Calculated properties

We ran r2SCAN-L on Rh2Ru in Immm (on the lattice of Rh2Ni) and found that its density of states within about 0.2 eV of the Fermi energy is 0.897 states/eV per atom and its average Fermi velocity is 5.141 10⁵ m/s.
When GaGe₂Sb in I4̄2d is calculated with MACE-MPA-0 (machine-learned potential), the elastic constant C44 is 20.51 GPa, the ν_VRH is 0.360, the calculated Vickers hardness (empirical relation) is 2.176 GPa, the aggregate compressional wave velocity VP is 3.544 km/s, the transverse sound velocity vt of the polycrystalline aggregate is 1.658 km/s and the elastic-constant Debye temperature TD is 186.0 K.
When NiBiTe in Pmn2₁ is calculated with SevenNet-0 (machine-learned potential), the ΔEf is -0.17 eV atom⁻¹.
We ran HSE06 on Na₃AgBr₃I in Cm and found that its ΔEf is -1.35 eV atom⁻¹.
We ran PBEsol on Pb2SnSSe2 in P-3m1 (-1% biaxial strain in the (10-10) plane) and found that its theoretical E_gap is 0.00 eV.
When Sc₃PdGa₂ in P4/mmm is calculated with PET-OMat-S (machine-learned potential), the elastic constant C44 is 57.48 GPa, the ν_VRH is 0.321, the aggregate compressional wave velocity VP is 4.839 km/s, the transverse sound velocity vt of the polycrystalline aggregate is 2.487 km/s and the elastic-constant Debye temperature TD is 312.2 K.
When Sc₂Zn₄AlGa₃ in C222 is calculated with PBEsol, the ΔEf is -0.30 eV atom⁻¹.
When Si₅C₃ in R3m (+1% uniaxial strain along [0001]) is calculated with HSE06, the atomic volume is 12.3 Å³ per atom.
When K₃CuO₂ in Ibam is calculated with r2SCAN+D3(BJ) (remark: doubtful), the harmonic average of the effective mass of holes over crystal directions is 7.417 m_e.
We ran r2SCAN on cubic vacancy-ordered double perovskite rubidium hexaiodotellurate and found that its mass density is 4.317 g/cm^3, its average distance from each atom to its closest neighbor is 3.219 angstrom, its unit-cell parameter a is 11.77 angstrom and its average distance from the Rb site to its 12 nearest neighbors is 4.162 angstrom.
When Ca₃GaO in Pm3̄m (-1.6% biaxial strain in the (001) plane) is calculated with LDA, the wavenumber of the lowest-lying optical phonon at the Brillouin zone centre (negative if imaginary) is 116.8 cm⁻¹.
When Be2SnGeP4 in I-4 (-0.5% biaxial strain in the (001) plane) is calculated with PET-OMat-S+D3(BJ) (machine-learned potential), the E_strain is 0.407 meV atom⁻¹ and the mean biaxial stress (tension positive) is -0.730 GPa.
When BaInAlTe₄ in P4/nbm is calculated with PBEsol, the me* is 0.22 m_e.
When MoPt₄ in I4/m is calculated with HSE06, the elastic constant C33 is 422.1 GPa, the elastic constant C44 is 150.7 GPa, the ν_VRH is 0.325, the aggregate compressional wave velocity VP is 4.817 km/s, the transverse sound velocity vt of the polycrystalline aggregate is 2.451 km/s and the elastic-constant Debye temperature TD is 331.6 K.
When VAl in Cmmm is calculated with r2SCAN, the density of states within about 0.4 eV of the Fermi energy is 0.647 states/eV per atom.
When TaRhNi in P6₃/mmc is calculated with PBEsol, the atomic volume is 13.7 Å³ per atom.
When gadolinium pyrosilicate in C2/m (at 10 GPa) is calculated with DD-r2SCANH, the net magnetic moment μ is 1.27 μB/atom.
We ran AM05 on TaVIr₂O₈ in Immm and found that its density of states within about 0.4 eV of the Fermi energy is 0.415 states/eV per atom, its DOS spin polarization near EF is 30.09 % and its largest local spin magnetic moment μ_spin is 1.032 Bohr magnetons.
We ran r2SCAN on CaCdC₂N₄ in R3̄m (1 + 1 superlattice) and found that its harmonic average of the effective mass of holes over crystal directions is 0.908 m_e.
When MgZn4 in I4/m is calculated with MACE-MPA-0 (machine-learned potential), the Hill shear modulus is 12.48 GPa, the E_VRH is 34.78 GPa, the elastic constant C11 is 78.52 GPa, the elastic constant C12 is 43.87 GPa, the elastic constant C13 is 42.56 GPa and the elastic constant C33 is 74.05 GPa.
We ran PET-OMAD-S+D3(BJ) (machine-learned potential) on Rb₂AuAs in Cmcm (on the lattice of Cs2AuAs) (remark: doubtful: it relaxed to a cell whose proportions differ from the given one's by over 8%) and found that its wavenumber of the lowest-lying optical phonon at the Brillouin zone centre (negative if imaginary) is 34.70 cm⁻¹.
We ran PET-MAD-S 1.6+D3(BJ) (machine-learned potential) on ordered BaSe₀.₇₅Te₀.₂₅ in I4/mmm and found that its elastic constant C44 is 16.71 GPa, its ν_VRH is 0.244, its aggregate compressional wave velocity VP is 3.725 km/s, its transverse sound velocity vt of the polycrystalline aggregate is 2.167 km/s and its elastic-constant Debye temperature TD is 213.6 K.
We ran PBEsol+SOC on ZrNbAl₆ in C2/m and found that its density of states within about 0.2 eV of the Fermi energy is 0.291 states/eV per atom.
We ran r2SCAN-L on BaAg₂AlSn in Imm2 and found that its theoretical E_gap is 0.00 eV.
When Ti₂Al in P6₃/mmc is calculated with LAK, the density of states within about 0.2 eV of the Fermi energy is 0.977 states/eV per atom.
When Sn₄SSe₂Te in P2/m is calculated with LDA, the wavenumber of the lowest-lying optical phonon at the Brillouin zone centre (negative if imaginary) is -62.99 cm⁻¹.
When Nb₅Mn in Cmmm is calculated with HSE06, the bulk modulus K is 187 GPa.
We ran HSE06+D3 on InBrCl₂ in P1 and found that its maximum phonon frequency at Γ (simulation cell) is 276.3 cm⁻¹ and its mixing energy relative to InCl₃ and InBr₃ in the C2/m structure is 2.681 meV atom⁻¹.
When SrZrNi2 in P4/mmm is calculated with PBEsol+DMFT, the maximum PM-phase persistent d-shell moment is 0.047 Bohr magnetons, the largest instantaneous d-electron local moment is 0.981 Bohr magnetons and the effective mass enhancement is 1.149.
When CsLu₂F₇ in Cmmm is calculated with SevenNet-0 (machine-learned potential), the ΔEf is -3.92 eV atom⁻¹.
When BaIn₂P₂ in R3̄m is calculated with HSE06, the theoretical direct gap Eg,dir is 0.640 eV.
We ran r2SCAN on ZrSc7Sn4 in I-42m and found that its wavenumber of the lowest-lying optical phonon at the Brillouin zone centre (negative if imaginary) is 85.40 cm⁻¹.